Computed values

We ran HSE06 ΔSCF on r2SCAN+rVV10 geometries on an O atom (in AlHO; bonded to H and Al) of the adsorbed product of the step (O)2AlCl* + H2O → (O)2Al(OH)* + HCl (earlier: AlCl3 monomer binds at O-H and loses Cl as HCl, then the grafted group loses Cl as HCl to another O-H) on (0001)-oriented α-Al2O3 with its surface hydroxylated to 15.3 bridging OH per nm² (coverage 0.73 × 10¹⁴ cm⁻²) (remark: not checked against measurements; the product may have lower forms) and found that its XPS chemical shift of O 1s vs. O bonded to 2 H in H2O(g) is -4.48 eV.
When the gallium–vacancy complex (GaIn–VIn) in bixbyite diindium trioxide in Ia-3 (charge -1, on the In site with 6 O at 2.13 to 2.23 Å, atom: O with 1 O at 1.50 Å and 2 In at 2.26 to 2.29 Å, 1.9 Å from the defect) is calculated with PBEsol ΔSCF on r2SCAN geometries (remark: such values missed their lab check), the O 1s core-level binding energy shift from the defect-free crystal is 0.99 eV.
When an O atom (bonded to C and Si, and to Zr of the surface; one of 3 alike) of intact adsorbed Si(OEt)4 on bare monoclinic ZrO2(-111) (coverage 0.75 per nm²) is calculated with PBEsol ΔSCF on r2SCAN+rVV10 geometries (remark: not checked against measurements), the O 1s XPS chemical shift with respect to gaseous tetraethyl orthosilicate (O bonded to C and Si) is -0.02 eV.
When an O atom (bonded to 1 H at 0.97 Å, 1 Si at 1.70 Å and 1 Ga at 1.94 Å; bonded to the added H; 1.1 Å into the amorphous SiO2 from the interface at the Ga face (0001) of GaN) at an O vacancy with added H (charge +3; 1.6 Å into the amorphous SiO2 from the interface at the Ga face (0001) of GaN) in a stack of SiO2/GaN stack with interfaces on the polar GaN faces is calculated with r2SCAN ΔSCF on HSE06 geometries (remark: atoms' shifts narrowly missed their lab check; one small model of the interface; atoms move off their sites; the passivant doesn't stay bonded at the defect), the core-level shift (CLS) of O 1s from its mean binding energy inside the pristine (defect-free) amorphous SiO2 is 3.06 eV.
We ran HSE06 ΔSCF on an O atom (bonded to 1 Al at 1.77 Å and 2 In at 2.07 to 2.15 Å; 2.5 Å from the defect's centre; 2.0 Å into the amorphous In3GaZn2O8 from the interface) at an O vacancy with added S (charge +4; 1.3 Å into the amorphous In3GaZn2O8 from the interface) in a stack of amorphous Al2O3 on amorphous In3GaZn2O8 (remark: atoms' shifts narrowly missed their lab check; one small model of the interface; includes a wider rearrangement of the stack; atoms move off their sites; the passivant doesn't stay bonded at the defect) and found that its core-level shift (CLS) of O 1s from its mean binding energy inside the pristine (defect-free) amorphous In3GaZn2O8 is 1.26 eV.
When an O atom (bonded to 3 Al at 1.73 to 2.03 Å; 3.3 Å from the defect's centre; 2.5 Å into the amorphous Al2O3 from the interface) at a Si dangling bond (backed by two Si and one O) (charge -1; 0.6 Å into the Si from the interface) in a stack of Al2O3 on (001)-oriented Si is calculated with r2SCAN ΔSCF on HSE06 geometries (remark: atoms' shifts narrowly missed their lab check; one small model of the interface), the core-level shift (CLS) of O 1s from its mean binding energy inside the pristine (defect-free) amorphous Al2O3 is -1.51 eV.
When an O atom (in C12H21O5Ti; bonded to 2 O) of the adsorbed product of the step O-Ti(C5Me5)(OMe)2* + O3 → O-Ti(OMe)2(C5Me5O3)* (earlier: Ti(C5Me5)(OMe)3 binds at O-H and loses OMe as MeOH) on α-cristobalite SiO2(101) surface with 4.9 single silanol groups per nm² (coverage 0.61 × 10¹⁴ cm⁻²) is calculated with r2SCAN ΔSCF on r2SCAN+rVV10 geometries (remark: not checked against measurements; the product may have lower forms; less sure, as electrons probably drifted into a level that the hole pulls down), the O 1s chemical shift relative to O with 2 O neighbors in gas-phase O3 is -7.15 eV and the final-state (screening) contribution to the O 1s core-level binding-energy shift relative to O bonded to 2 O in gaseous O3 is -2.43 eV.
We ran LAK ΔSCF on r2SCAN geometries on an O atom (neighbours Zn at 1.98 Å (which has 4 O), In at 2.11 Å (6 O), In at 2.18 Å (6 O), In at 2.19 Å (5 O); 2.28 Å from the defect) at an O vacancy (charge +2; the missing O was bonded to 3 In and 1 Zn; nearest metals In at 2.2 Å, In at 2.4 Å, In at 2.4 Å, Zn at 2.9 Å and Ga at 3.5 Å) in amorphous oxide with a metal composition of In:Ga:Zn = 2:1:1 (remark: not checked against measurements; a learned potential made the glass; includes a lasting rearrangement of the glass; without the cell's charged background, about 0.2 eV higher per unit of positive charge) and found that its O 1s core-level shift (CLS) from the mean O binding energy in the pristine film is 0.15 eV.
We ran LAK ΔSCF on r2SCAN geometries on an O atom (neighbours Ga at 1.85 Å (which has 4 O), Ga at 1.92 Å (5 O), Ga at 1.95 Å (4 O); 3.72 Å from the defect) at interstitial H (charge -1; as H on metal; nearest metals In at 1.9 Å, Ga at 1.9 Å, Zn at 2.6 Å, Ga at 2.8 Å and Zn at 3.1 Å) in amorphous oxide with a metal composition of In:Ga:Zn = 1:4:1 (remark: not checked against measurements; a learned potential made the glass; usually not the lowest form at this charge; includes a lasting rearrangement of the glass; without the cell's charged background, about 0.2 eV higher per unit of positive charge) and found that its O 1s core-level shift (CLS) from the mean O binding energy in the pristine film is -0.15 eV.
When an O atom (neighbours Ga at 1.84 Å (which has 4 O), Zn at 1.98 Å (4 O), Ga at 2.01 Å (5 O), Zn at 2.16 Å (5 O)) in amorphous In-Ga-Zn oxide (In:Ga:Zn = 1:3:2) (defect-free, quenched sample 6) is calculated with HSE06 ΔSCF on r2SCAN geometries (remark: not checked against measurements; a learned potential made the glass), the O 1s core-level shift (CLS) from the mean O binding energy in the pristine film is 0.42 eV.
When a surface O atom (bonded to 3 La, and to Al of the adsorbate; 0.3 Å below the adsorbate-free surface's top heavy atom) beside the adsorbed product of the step O-H* + AlCl3 → O-AlCl2* + HCl on hydroxylated (0001) surface of hexagonal La2O3 with 10.0 OH groups per nm² (coverage 0.83 × 10¹⁴ cm⁻²) is calculated with PBEsol ΔSCF on r2SCAN+rVV10 geometries (remark: its lab check passed, but had no case like this; one of several forms of this termination; the surface is metastable, as it has a lower form; the substrate's O line converged slowly; the product may have lower forms; a little less sure, as it converged slowly), the XPS chemical shift of O 1s from the substrate component is 0.71 eV.
We ran r2SCAN ΔSCF on HSE06 geometries on an O atom (bonded to 2 Si at 1.61 to 1.62 Å with an angle of 129°; 4.8 Å from the defect's centre; 6.1 Å into the amorphous SiO2 from the other interface) at interstitial H (charge -1; 5.2 Å into the amorphous SiO2 from the interface) in a stack of monoclinic HfO2(001) on amorphous SiO2 (remark: atoms' shifts narrowly missed their lab check; one small model of the interface) and found that its defect-induced shift in the O 1s binding energy of the same atom is -0.53 eV.
When an O atom (bonded to 4 Hf at 2.13 to 2.30 Å; 3.4 Å from the defect's centre; 1.4 Å into the amorphous HfO2 from the interface) at interstitial H (charge +1; 1.9 Å into the amorphous HfO2 from the interface) in a stack of HfO2 on Al2O3 (both amorphous) is calculated with PBEsol ΔSCF on HSE06 geometries (remark: atoms' shifts narrowly missed their lab check; one small model of the interface; includes a wider rearrangement of the stack), the defect-induced shift in the O 1s binding energy of the same atom is 0.36 eV, the initial-state O 1s binding energy shift relative to the same atom in the defect-free structure is 0.50 eV and the final-state contribution to the O 1s core-level shift relative to the same atom without the defect is -0.14 eV.
When an O atom (bonded to 2 Si at 1.63 to 1.66 Å with an angle of 142°; 3.4 Å from the defect's centre; 1.0 Å into the amorphous SiO2 from the Si0.5Ge0.5/SiO2 interface at the channel's upper face) at a Si dangling bond (backed by two Si and one Ge) (charge 0; spin moment 1 μB; 0.6 Å into the Si0.5Ge0.5 from the Si0.5Ge0.5/SiO2 interface at the channel's upper face) in a stack of HfO2/SiO2 bilayer on (001)-oriented Si0.5Ge0.5 epitaxially strained to the Si lattice is calculated with HSE06 ΔSCF (remark: atoms' shifts narrowly missed their lab check; one small model of the interface; the alloy is an ordered stand-in; the mean of any spin-split line), the defect-induced shift in the O 1s binding energy of the same atom is -0.03 eV.
When an O atom (bonded to 3 Hf at 2.00 to 2.21 Å; 0.3 Å from the defect's centre; 4.3 Å into the amorphous HfO2 from the interface) at an O vacancy (charge +2; 4.4 Å into the amorphous HfO2 from the interface) in a stack of HfO2 on In3GaZn2O8 (both amorphous) is calculated with HSE06 ΔSCF (remark: atoms' shifts narrowly missed their lab check; one small model of the interface; includes a wider rearrangement of the stack; atoms move off their sites; the defect has rebonded away from its first site), the core-level shift (CLS) of O 1s from its mean binding energy inside the pristine (defect-free) amorphous HfO2 is 0.53 eV.
We ran r2SCAN ΔSCF on HSE06 geometries on an O atom (bonded to 1 Al at 1.76 Å, 1 Zn at 2.00 Å and 1 In at 2.11 Å; 2.4 Å from the defect's centre; 1.8 Å into the amorphous InGa3Zn2O8 from the interface) at N on O's site with added H (charge +4; spin moment 2 μB; 0.4 Å into the amorphous InGa3Zn2O8 from the interface) in a stack of Al2O3 on InGa3Zn2O8 (both amorphous) (remark: atoms' shifts narrowly missed their lab check; one small model of the interface; the mean of any spin-split line; includes a wider rearrangement of the stack; an unsure alignment) and found that its defect-induced shift in the O 1s binding energy of the same atom is 0.70 eV.
When an O atom (neighbours Zn at 1.94 Å (which has 4 O), Zn at 2.00 Å (4 O), In at 2.11 Å (4 O), In at 2.11 Å (6 O); 2.87 Å from the defect) at an O vacancy holding two H (charge 0; as two H on metals; the missing O was bonded to 1 In and 2 Zn; nearest metals Zn at 1.9 Å, In at 2.1 Å, Zn at 2.1 Å, Zn at 2.8 Å and Zn at 3.0 Å) in amorphous oxide with a metal composition of In:Ga:Zn = 5:1:6 is calculated with HSE06 ΔSCF on r2SCAN geometries (remark: not checked against measurements; a learned potential made the glass; includes a lasting rearrangement of the glass), the O 1s core-level shift (CLS) from the mean O binding energy in the pristine film is -0.23 eV.
When an O atom (bonded to 3 Hf at 1.96 to 2.20 Å; 4.5 Å from the defect's centre; 2.2 Å into the amorphous HfO2 from the interface) at an O vacancy (charge 0; 2.7 Å into the amorphous HfO2 from the interface) in a stack of HfO2 on (001)-oriented Si is calculated with PBEsol ΔSCF on HSE06 geometries (remark: atoms' shifts narrowly missed their lab check; one small model of the interface), the defect-induced shift in the O 1s binding energy of the same atom is 0.03 eV, the initial-state O 1s binding energy shift relative to the same atom in the defect-free structure is 0.03 eV and the final-state contribution to the O 1s core-level shift relative to the same atom without the defect is 0.00 eV.
We ran LAK ΔSCF on r2SCAN geometries on an O atom (of a hydroxyl; neighbours Ga at 1.86 Å (which has 4 O), Zn at 2.00 Å (4 O); H at 0.975 Å; 0.97 Å from the defect) at interstitial H (charge +1; as a hydroxyl; nearest metals Ga at 2.4 Å, Zn at 2.4 Å, Ga at 2.9 Å, Zn at 3.0 Å and In at 3.3 Å) in amorphous oxide with a metal composition of In:Ga:Zn = 2:1:2 (remark: a learned potential made the glass; without the cell's charged background, about 0.2 eV higher per unit of positive charge) and found that its O 1s core-level shift (CLS) from the mean O binding energy in the pristine film is 2.30 eV.
We ran HSE06 ΔSCF on r2SCAN geometries on an O atom (of a hydroxyl; neighbours Zn at 1.98 Å (which has 4 O), Zn at 2.01 Å (4 O), Zn at 2.07 Å (4 O); H at 0.982 Å; 0.98 Å from the defect) at two interstitial H from a split H2 (charge 0; as one H on metal and a hydroxyl; the metals nearest to either H are Zn at 1.7 Å, Zn at 1.7 Å, Zn at 2.3 Å, Zn at 2.4 Å and Zn at 2.6 Å) in amorphous indium zinc oxide with an atomic In:Zn ratio of 1:5 (remark: a learned potential made the glass) and found that its O 1s core-level shift (CLS) from the mean O binding energy in the pristine film is 1.96 eV.
We ran LAK ΔSCF on r2SCAN geometries on an O atom (neighbours Zn at 1.87 Å (which has 4 O), Ga at 1.91 Å (3 O), Zn at 2.00 Å (4 O), Zn at 2.14 Å (5 O); 2.58 Å from the defect) at an O vacancy holding one H (charge -1; as H on metal; the missing O was bonded to 1 Ga and 3 Zn; nearest metals Zn at 1.7 Å, Ga at 1.9 Å, Zn at 1.9 Å, Zn at 2.0 Å and Zn at 3.5 Å) in amorphous Ga-Zn oxide (Ga:Zn = 1:2) (remark: not checked against measurements; a learned potential made the glass; it may ionize in a larger cell; metals trap two of the electrons, and in HSE06 such forms are almost never as stable as charge +1; without the cell's charged background, about 0.2 eV higher per unit of positive charge) and found that its O 1s core-level shift (CLS) from the mean O binding energy in the pristine film is -0.51 eV.
When an O atom (bonded to 4 Ga at 1.90 to 2.19 Å; 4.8 Å from the defect's centre; 3.5 Å into the β-Ga2O3 from the interface) at an O vacancy (charge +2; 3.1 Å into the β-Ga2O3 from the interface) in a stack of amorphous-Al2O3/β-Ga2O3(-201) stack is calculated with HSE06 ΔSCF (remark: atoms' shifts narrowly missed their lab check; one small model of the interface; the glass has partly ordered), the defect-induced shift in the O 1s binding energy of the same atom is 0.61 eV.
When an O atom (bonded to 1 Si at 1.59 Å and 1 Hf at 2.03 Å with an angle of 119°; 2.6 Å from the defect's centre; 1.1 Å into the amorphous SiO2 from the interface) at an O vacancy with added N (charge +1; 0.6 Å into the orthorhombic Hf0.5Zr0.5O2 from the interface) in a stack of o-phase Hf0.5Zr0.5O2(100) on an amorphous SiO2 layer is calculated with r2SCAN ΔSCF on HSE06 geometries (remark: atoms' shifts narrowly missed their lab check; one small model of the interface; the alloy is an ordered stand-in; includes a wider rearrangement of the stack), the defect-induced shift in the O 1s binding energy of the same atom is 0.24 eV.
When an O atom (neighbours Ga at 1.86 Å (which has 5 O), Ga at 1.87 Å (4 O), Ga at 1.93 Å (5 O)) in amorphous oxide with a metal composition of In:Ga:Zn = 2:3:1 (quenched sample no. 4, free of defects) is calculated with r2SCAN ΔSCF (remark: not checked against measurements; a learned potential made the glass), the O 1s core-level shift (CLS) from the mean O binding energy in the pristine film is 0.89 eV.
We ran HSE06 ΔSCF on r2SCAN geometries on the O atom (of those within 4 Å) whose 1s level changes most at an O vacancy (charge +2) in amorphous oxide with a metal composition of In:Ga:Zn = 3:2:1 (remark: not checked against measurements; a learned potential made the glass; without the cell's charged background, about 0.2 eV higher per unit of positive charge; some sites aren't minima in HSE06; some sites include a lasting rearrangement of the glass) and found that its mean O 1s binding energy of 36 sites minus that of all O atoms in the defect-free film is 0.41 eV, its shift in O 1s core-electron binding energy (ΔCEBE) from the O average of the film without defects, minimum of 36 sites is -0.69 eV, its maximum ΔEB(O 1s) over 36 sites, referenced to the mean for O in the defect-free film is 1.52 eV, its mean O 1s binding-energy shift of the 4 sites coordinated by 2 In and 1 Ga, referenced to the mean for O in the defect-free film is 0.20 eV, its mean shift in O 1s core-electron binding energy (ΔCEBE) across the 5 sites whose first coordination shell is 2 In, 1 Ga and 1 Zn, measured from the O average in the defect-free film is 0.64 eV and its site-averaged O 1s CLS in 3-fold indium coordination (3 sites, site BE minus mean O BE in the defect-free film) is 0.18 eV.
When an O atom (bonded to O, and to O of the surface) of intact adsorbed O3 on bare monoclinic HfO2(001) (coverage 0.95 per nm²) is calculated with PBEsol ΔSCF on r2SCAN+rVV10 geometries (remark: not checked against measurements; the surface is metastable, as it has a lower form; at best metastable, as a reacted form is lower; a bond of the surface opens; less sure, as electrons probably drifted into a level that the hole pulls down), the O 1s binding energy shift relative to O bonded to O in gas-phase O3 is -0.95 eV.
We ran LAK ΔSCF on r2SCAN geometries on a hydroxyl's O at interstitial H (charge -1; with two electrons trapped on metals) in reduced-density amorphous InGaZnO4 (ρ = 5.24 g cm⁻³) (remark: a learned potential made the glass; without the cell's charged background, about 0.2 eV higher per unit of positive charge; some sites may ionize in a larger cell; some sites aren't minima in HSE06; most sites include a lasting rearrangement of the glass; most sites are probably less stable than at charge +1) and found that its mean O 1s binding energy of 34 sites minus that of all O atoms in the defect-free film is 1.14 eV, its shift in O 1s core-electron binding energy (ΔCEBE) from the O average of the film without defects, minimum of 34 sites is 0.12 eV and its maximum ΔEB(O 1s) over 34 sites, referenced to the mean for O in the defect-free film is 1.83 eV.
We ran PBEsol ΔSCF on HSE06 geometries on an O atom (bonded to 1 W at 1.81 Å and 1 Zn at 1.98 Å with an angle of 145°; bonded to the added W; 1.4 Å into the amorphous InGaZn4O7 from the interface) at W on Zn's site with added H (charge +5; 1.9 Å into the amorphous InGaZn4O7 from the interface) in a stack of amorphous Al2O3 on amorphous InGaZn4O7 (remark: atoms' shifts narrowly missed their lab check; one small model of the interface; includes a wider rearrangement of the stack; an unsure alignment) and found that its defect-induced shift in the O 1s binding energy of the same atom is 1.36 eV, its initial-state O 1s binding energy shift relative to the same atom in the defect-free structure is 1.50 eV and its final-state contribution to the O 1s core-level shift relative to the same atom without the defect is -0.14 eV.
When an O atom (bonded to 1 Ga at 1.91 Å, 1 Sn at 2.03 Å and 1 In at 2.14 Å; bonded to the added Sn; 1.5 Å into the amorphous InGaZnO4 from the interface) at Sn on Ga's site with added F (charge 0; 2.8 Å into the amorphous InGaZnO4 from the interface) in a stack of Al2O3 on InGaZnO4 (both amorphous) is calculated with HSE06 ΔSCF (remark: atoms' shifts narrowly missed their lab check; one small model of the interface; includes a wider rearrangement of the stack), the core-level shift (CLS) of O 1s from its mean binding energy inside the pristine (defect-free) amorphous InGaZnO4 is 0.06 eV.
We ran r2SCAN ΔSCF on HSE06 geometries on an O atom (bonded to 1 B at 1.36 Å and 1 Si at 1.63 Å with an angle of 141°; bonded to the added B; 1.7 Å into the amorphous SiO2 from the interface) at a Si dangling bond (backed by two O and one Si) with B in place of the Si (charge 0; 1.0 Å into the amorphous SiO2 from the interface) in a stack of SiO2 on (110)-oriented Si (remark: atoms' shifts narrowly missed their lab check; one small model of the interface) and found that its defect-induced shift in the O 1s binding energy of the same atom is 0.33 eV.
We ran HSE06 ΔSCF on an added O atom (bonded to 1 H at 0.96 Å and 1 Si at 1.64 Å with an angle of 119°; 0.4 Å into the amorphous SiO2 from the Si0.75Ge0.25/SiO2 interface at the channel's upper face) at a Si dangling bond (backed by one Ge, one O and one Si) with added OH (charge 0; 0.2 Å into the amorphous SiO2 from the Si0.75Ge0.25/SiO2 interface at the channel's upper face) in a stack of HfO2/SiO2 bilayer on (001)-oriented Si0.75Ge0.25 epitaxially strained to the Si lattice (remark: atoms' shifts narrowly missed their lab check; one small model of the interface; the alloy is an ordered stand-in) and found that its O 1s XPS chemical shift from the mean line inside the amorphous SiO2 on the top face of the channel in the defect-free stack is -0.54 eV.
When an O atom (bonded to C and Si, and to Ti of the surface; O-C 1.42 Å, O-Si 1.78 Å, O-surface Ti 2.10 Å; one of 2 alike) of intact adsorbed Si(OEt)4 on pristine TiN (100) facet (coverage 0.86 × 10¹⁴ cm⁻²) is calculated with RPBE ΔSCF on r2SCAN+rVV10 geometries (remark: not checked against measurements; the hole is probably overscreened in this small cell), the core-level O 1s binding-energy shift (relative to O bonded to C and Si in gaseous Si(OEt)4, after adding the adsorbate-free surface's work function) is -2.05 eV.